formula & symmetry & case & method & remark & result \\
\hline
bixbyite In$_2$O$_3$ & - & zinc–carbon complex (Zn$_\text{In}$–C$_\text{O}$), charge +3, C1 symmetry, local vibrational mode: the 3rd highest of 3, mainly a stretch of Zn-C & r²SCAN & its lab check passed, but had no case like this & Δω$_{harm}$ (¹²C→¹³C at defect C) -9.4 cm-1 \\
amorphous Ga-Zn-O with Ga:Zn = 5:1 & - & Ga atom (neighbours O at 1.85, 1.85 and 1.91 Å; H at 1.55 Å; nearest metal Ga at 2.73 Å; 1.55 Å from the defect) at interstitial H (charge -1; as H on metal; nearest metals Ga at 1.5 Å, Ga at 2.0 Å, Ga at 3.2 Å, Zn at 3.3 Å and Ga at 3.6 Å) & LAK on r2SCAN geometries & such values missed their lab check; a learned potential made the glass; usually not the lowest form at this charge; includes a lasting rearrangement of the glass; the sign means little, as η is near 1 & ⁷¹Ga quadrupole coupling C_Q (eQV_zz/h) -24.9 MHz; quadrupolar asymmetry 0.96 \\
dangling bond of a carbon antisite (top-layer silicon site, bonded to three carbon atoms) near the polar-face 4H-SiC–SiO$_2$ interface of model 4 & - & 0.9 Å into the 4H-SiC from interface 1, the Si face, (0001), of 4H-SiC against SiO2, total charge 0, reaction: C• + HCl → C-Cl + H & r2SCAN+rVV10 & one path at one site in one model; not checked against measurements & IS energy referenced to the separated reactants, neutral dangling bond and gas-phase HCl 0.39 eV; E$_{TS}$ relative to neutral DB + HCl(g) 1.73 eV; E$_{FS}$ − E(DB⁰) − E(HCl, gas) 1.65 eV; ΔE$_{rxn}$ (separated reactants → separated products) 1.74 eV \\
amorphous In-Ga-Zn-O (In:Ga:Zn = 5:1:3) & - & O atom (neighbours Ga at 1.86 Å (which has 4 O), Zn at 1.99 Å (4 O), In at 2.20 Å (6 O), In at 2.22 Å (5 O); 3.96 Å from the defect) at an O vacancy holding one H (charge +1; as H on metal; the missing O was bonded to 3 In and 1 Zn; nearest metals In at 2.0 Å, In at 2.2 Å, Zn at 2.2 Å, In at 2.7 Å and In at 3.5 Å) & r2SCAN ΔSCF & not checked against measurements; a learned potential made the glass; without the cell's charged background, about 0.2 eV higher per unit of positive charge & O 1s BE shift vs. mean O BE of the defect-free film 0.58 eV \\
gaseous RuCpCl(CO)2 & - & name: dicarbonylchloro(cyclopentadienyl)ruthenium & ωB97M-V//ωB97X-D3(BJ) & - & E(cation//cation) − E(cation//neutral) -0.35 eV; negative-ion energy change on relaxing from the neutral's geometry -0.86 eV \\
the gas-phase ion-pair formation e⁻ + Rh(PF3)2 → Rh(PF3)⁺ + PF3⁻ + e⁻ & - & - & PBE0-D3(BJ)//ωB97X-D3(BJ) & not checked against measurements & thermochemical threshold at 0 K 9.51 eV \\
loss of one H atom from adsorbed CH$_3$ to the Ru(10$\bar{1}$5) surface, leaving CH$_2$* and H* & - & - & optB88-vdW//rev-vdW-DF2 & not checked against measurements & reaction energy relative to isolated adsorbed species, without coadsorbate interactions 0.00 eV \\
Cu$_2$O & Pn$\bar{3}$m & copper vacancy (V$_\text{Cu}$), charge -1, atom: Cu with 2 O at 1.84 Å, 3.0 Å from the defect & r²SCAN & - & net Bader charge on Cu in the ground state 0.57 e; defect-induced change in the Bader charge on copper 0.02 e \\
θ-Al$_2$O$_3$ & - & Li$_\text{i}$ migration, path: the lowest for long-range travel along one line, charge +1 & PBEsol & not checked against measurements & diffusion barrier 0.36 eV; migration volume (positive if pressure raises the barrier) 0.8 Å3; dE_m/dε for in-plane biaxial strain, (001) plane (ε > 0 in tension) -29 meV/%; dE_m/dε (uniaxial stress ∥ [100], tensile ε > 0) -19 meV/% \\
the gas-phase dissociative ionization e⁻ + AlH2(NHMe) → AlH(NHMe)⁺ + H + 2 e⁻ & - & - & ωB97M-V//ωB97X-D3(BJ) & not checked against measurements & thermochemical threshold at 0 K 10.33 eV \\
abstraction reaction SiH$_2$I$_2$ + Cl → SiHI$_2$ + HCl in the gas phase & - & - & transition-state theory with Eckart tunneling on CCSD(T)//ωB97X-D3(BJ) & this method's rates of abstraction were about tenfold off measurements; a lower saddle may exist; overstated, as the saddle lies below the reactants; its basis overbinds saddles with such heavy atoms, so the barrier is probably too low & log10 k$_{HPL}$ at 100 °C (k in cm³/molecule/s) -11.5; log10 k$_{HPL}$ at 200 °C (k in cm³/molecule/s) -11.5; log10 k$_{HPL}$ at 300 °C (k in cm³/molecule/s) -11.5; log10 k$_{HPL}$ at 400 °C (k in cm³/molecule/s) -11.4 \\
glassy Al$_2$SiO$_5$ & - & reaction Al-O + HF → Al-F + H-O of one molecule with one Al-O bond, lowest among the bonds of this kind examined & r2SCAN+rVV10 & this method missed its lab check on reaction energies; a learned potential made the glass; the search is unsure in glasses with a metal; the attacked bond doesn't fully break & reaction energy relative to the gas-phase molecule and the pristine glass (negative = exothermic) -2.15 eV \\
tetragonal (P42/nmc) Hf$_{0.5}$Zr$_{0.5}$O$_2$ doped with 12.5 at.% Ce (cation basis) & - & polar-phase (111) in-plane lattice, ε$_∥$ = +2%, this phase in its lowest-energy epitaxial orientation, single quasirandom Hf$_{14}$Zr$_{14}$Ce$_4$O$_{64}$ supercell & r²SCAN & the same calculation in r2SCAN+rVV10 missed its lab check; the tetragonal cell is distorted, and is tetragonal only on average & orientationally averaged static dielectric constant, clamped cell 33.8; clamped static out-of-plane κ for a fourfold axis about 55° to the film normal 31.4; lowest principal static κ at fixed strain 22.3; median principal value of the static relative permittivity tensor, constant strain 36.9; largest principal static dielectric constant at fixed strain 42.2 \\
gas-phase formation of BHCl$_2$ and SiCl(CH$_3$)$_3$ from BCl$_3$ and SiH(CH$_3$)$_3$ via ligand exchange & - & - & r2SCAN-D4//ωB97X-D3(BJ) & not checked against measurements & enthalpy barrier at 298 K with respect to the free reactants on the singlet potential energy surface 54.6 kJ mol⁻¹ \\
ZrO$_2$:Ga (Pca2₁, 6.25% cation-site substitution, 1.56% of O sites vacant for charge balance) & - & (001) thin film under -3% biaxial strain, one quasirandom Zr$_{30}$Ga$_2$O$_{63}$ supercell & LDA & not checked against measurements & computed E$_{gap}$ (counting any defect levels) 3.65 eV \\
RuO$_2$/GaN/RuO$_2$ stack in short circuit ((0001)-oriented wurtzite film, O-terminated (101) electrodes) & - & monodomain film of 8 cation layers, rutile RuO$_2$ electrodes strained to the film lattice & RPBE on r2SCAN+rVV10 geometries & not checked against measurements; the electrode is strained by up to 5.2%; an electrode reconstructed; an interface reacted & out-of-plane electric field in the film (negative when opposite to the polarization) -4.1 MV/cm \\